Computed values

Task: estimate the r2SCAN result for hexagonal Ta2SnB (tantalum tin boride) (space group P63/mmc, hexagonal).
Answer: Ta–B nearest-neighbor distance 2.24 Å and Ta–Sn nearest-neighbor distance 2.96 Å

Q: What does r2SCAN give for orthorhombic intermetallic Ca6AuZn5 (space group Cmmm, orthorhombic)?
A: The Ca–Zn nearest-neighbor distance is 3.09 Å and the Ca–Au nearest-neighbor distance is 3.12 Å.

Q: What does r2SCAN give for CoPdSi (space group P4/nmm)?
A: The Co–Si nearest-neighbor distance is 2.26 Å and the Pd–Si nearest-neighbor distance is 2.39 Å.

Task: estimate the r2SCAN result for BaTl2 (space group P63/mmc).
Answer: minimum Tl–Tl interatomic distance 3.15 Å and Ba–Tl nearest-neighbor distance 3.52 Å

Q: What does r2SCAN give for cubic intermetallic Sc2IrCu (space group Fm-3m, cubic)?
A: The Sc–Cu nearest-neighbor distance is 2.79 Å and the Sc–Ir nearest-neighbor distance is 2.79 Å.

Q: What does r²SCAN+rVV10 give for monoclinic C11H14O8 (space group P21, monoclinic)?
A: The C–H nearest-neighbor distance is 1.09 Å and the C–O nearest-neighbor distance is 1.20 Å.

Task: estimate the r²SCAN+U result for monoclinic CsV3[BP2O8(OH)2]2·2H2O (space group C2/m, monoclinic).
Answer: H–O nearest-neighbor distance 0.98 Å, B–O nearest-neighbor distance 1.47 Å, P–O nearest-neighbor distance 1.52 Å, V–O nearest-neighbor distance 1.98 Å and Cs–O nearest-neighbor distance 3.22 Å

Q: What does r2SCAN give for monoclinic intermetallic SrRhPb (space group C2/m, monoclinic)?
A: The Rh–Pb nearest-neighbor distance is 2.69 Å and the Sr–Rh nearest-neighbor distance is 2.91 Å.

Q: What does r2SCAN give for tetragonal intermetallic LaPdGa2Al (space group I-4m2, tetragonal)?
A: The minimum Ga–Ga interatomic distance is 2.54 Å, the Ga–Al nearest-neighbor distance is 2.58 Å, the Pd–Ga nearest-neighbor distance is 2.58 Å and the La–Ga nearest-neighbor distance is 3.26 Å.

Q: What does r²SCAN+U give for double perovskite La2CuIrO6 (space group P-1)?
A: The Cu–O nearest-neighbor distance is 1.97 Å, the Ir–O nearest-neighbor distance is 1.99 Å and the La–O nearest-neighbor distance is 2.41 Å.

Task: estimate the r2SCAN result for MnNi5Te (space group P4/mmm).
Answer: Mn–Ni nearest-neighbor distance 2.51 Å, minimum Ni–Ni interatomic distance 2.51 Å and Ni–Te nearest-neighbor distance 2.56 Å

Task: estimate the r²SCAN+rVV10 result for NiZrTe2 (space group Cmce).
Answer: Ni–Te nearest-neighbor distance 2.56 Å and Ni–Zr nearest-neighbor distance 2.67 Å

Q: What does r2SCAN give for La5Ga2Ge (space group I4/mcm)?
A: The minimum Ga–Ga interatomic distance is 2.81 Å, the La–Ga nearest-neighbor distance is 3.18 Å and the La–Ge nearest-neighbor distance is 3.37 Å.

Task: estimate the r²SCAN+U result for BaRhPuO6 (space group P-31c).
Answer: Rh–O nearest-neighbor distance 2.02 Å, Pu–O nearest-neighbor distance 2.03 Å and Ba–O nearest-neighbor distance 2.66 Å

Q: What does r2SCAN give for orthorhombic YbPtO3 (ytterbium platinum oxide) (space group Cmcm, orthorhombic)?
A: The Pt–O nearest-neighbor distance is 2.01 Å and the Yb–O nearest-neighbor distance is 2.27 Å.

Task: estimate the r2SCAN result for hexagonal intermetallic CaYNi4Sn2 (space group P-6m2, hexagonal).
Answer: Ni–Sn nearest-neighbor distance 2.52 Å, Y–Ni nearest-neighbor distance 2.70 Å and Ca–Ni nearest-neighbor distance 2.93 Å

Q: What does r2SCAN give for rhombohedral intermetallic Sc4CoCu2Zn (space group R-3m, rhombohedral)?
A: The Sc–Co nearest-neighbor distance is 2.71 Å, the Sc–Cu nearest-neighbor distance is 2.74 Å and the Sc–Zn nearest-neighbor distance is 2.84 Å.

Q: What does r2SCAN give for tetragonal intermetallic Y2ScPt4Ga3 (space group P-4m2, tetragonal)?
A: The Pt–Ga nearest-neighbor distance is 2.46 Å, the Sc–Pt nearest-neighbor distance is 2.67 Å and the Y–Ga nearest-neighbor distance is 3.12 Å.

Task: estimate the r2SCAN result for monoclinic intermetallic Sc3Mg2Pd2 (space group C2/m, monoclinic).
Answer: Sc–Pd nearest-neighbor distance 2.69 Å and Mg–Pd nearest-neighbor distance 2.80 Å

Task: estimate the r²SCAN+rVV10 result for C10H10BaO8S2 (space group C2/c).
Answer: H–O nearest-neighbor distance 0.97 Å, H–C nearest-neighbor distance 1.08 Å, minimum C–C interatomic distance 1.37 Å, O–S nearest-neighbor distance 1.45 Å and Ba–O nearest-neighbor distance 2.74 Å

Q: What does r²SCAN+rVV10 give for tetragonal Tl5Br4F (space group I4/mmm, tetragonal)?
A: The Tl–F nearest-neighbor distance is 2.65 Å and the Tl–Br nearest-neighbor distance is 3.22 Å.

Q: What does r²SCAN+rVV10 give for monoclinic Tl2Sc2US6 (thallium scandium uranium sulfide) (space group C2/m, monoclinic)?
A: The Sc–S nearest-neighbor distance is 2.59 Å, the U–S nearest-neighbor distance is 2.69 Å and the Tl–S nearest-neighbor distance is 3.16 Å.

Task: estimate the r2SCAN result for trigonal BaLaIO6 (space group P312, trigonal).
Answer: I–O nearest-neighbor distance 1.89 Å, La–O nearest-neighbor distance 2.41 Å and Ba–O nearest-neighbor distance 2.74 Å

Q: What does r²SCAN+rVV10 give for monoclinic C4H14Cl4N2Sn (space group P21/c, monoclinic)?
A: The N–H nearest-neighbor distance is 1.02 Å, the H–C nearest-neighbor distance is 1.09 Å, the N–Sn nearest-neighbor distance is 2.23 Å, the H–Cl nearest-neighbor distance is 2.37 Å and the Sn–Cl nearest-neighbor distance is 2.43 Å.

Q: What does r²SCAN+rVV10 give for monoclinic PdRuCl6 (palladium ruthenium chloride) (space group C2/m, monoclinic)?
A: The Ru–Cl nearest-neighbor distance is 2.26 Å and the Pd–Cl nearest-neighbor distance is 2.32 Å.

Q: What does r2SCAN give for Nb2PdAu (space group P4/mmm)?
A: The minimum Nb–Nb interatomic distance is 2.82 Å and the Pd–Au nearest-neighbor distance is 2.82 Å.

Q: What does r2SCAN give for tetragonal intermetallic RhIn4 (space group P4/mmm, tetragonal)?
A: The Rh–In nearest-neighbor distance is 2.73 Å.

Task: estimate the r2SCAN result for tetragonal intermetallic Ba3Cu (space group P4/mmm, tetragonal).
Answer: Ba–Cu nearest-neighbor distance 3.42 Å and minimum Ba–Ba interatomic distance 3.69 Å

Q: What does r2SCAN give for monoclinic intermetallic MnIr5 (space group Cm, monoclinic)?
A: The minimum Ir–Ir interatomic distance is 2.67 Å and the Mn–Ir nearest-neighbor distance is 2.68 Å.

Task: estimate the r2SCAN result for rhombohedral intermetallic Sc4MgAg2Zn (space group R-3m, rhombohedral).
Answer: Sc–Zn nearest-neighbor distance 2.81 Å, Sc–Ag nearest-neighbor distance 2.88 Å and Sc–Mg nearest-neighbor distance 3.03 Å

Q: What does r²SCAN+rVV10 give for triclinic C8H14Cl4CuN4S2 (space group P-1, triclinic)?
A: The Cu–Cl nearest-neighbor distance is 2.23 Å.

Q: What does r2SCAN give for Sr4Y3F17 (space group P1)?
A: The Y–F nearest-neighbor distance is 2.21 Å, the Sr–F nearest-neighbor distance is 2.45 Å and the minimum F–F interatomic distance is 2.62 Å.